Computed values

At the r2SCAN level, Al9Ir8Ti13 [No. 160] shows a d_NN(Ir–Al) of 2.50 Å and a d_NN(Ti–Ir) of 2.54 Å.
According to r²SCAN+U+rVV10, Br6CsHgV [No. 5] has an electron effective mass along the b axis of 8.9 m_0 and an electron mass in a direction 13° away from the perpendicular to the b–c plane of 15 m_0.